## GeSe glass, reaction Ge-Se + H2O → Ge-OH + H-Se of one molecule with one Ge-Se bond, at the transition state for a single 2.4 Å bond picked because its product lies low, with 4 Se on the attacked Ge and 2 Ge on the leaving Se at 94° to the bond
r2SCAN+rVV10 results
remark: a learned potential made the glass; a higher saddle may lie on the way
QTAIM charge of the attacked Ge center: 1.17 e
net Bader charge on the departing Se: -0.60 e
partial charge (Bader) on the molecule's O: -1.26 e
q_Bader(transferred H): 0.60 e